First-principles data

LuBeCrO4 (space group Pnma, orthorhombic), temperature: 300, mass of: Lu, mass: 52.0 / Boltzmann equation in r2SCAN, with Lu's mass set to 52 / average frequency-normalised phonon broadening at 300 K from Boltzmann transport in r2SCAN with a modified mass for one element: 0.76 % / relative coherence contribution to the lattice thermal conductivity at 300 K (BTE, r2SCAN, one element's mass changed): 2.47 % / relative weight of four-phonon processes in the scattering of heat-conducting phonons at 300 K after changing the mass of one atomic species (r2SCAN Boltzmann transport): 2.2 % / Λ50 at 300 K (phonon BTE, r2SCAN, mass of one element changed): 84.5 nm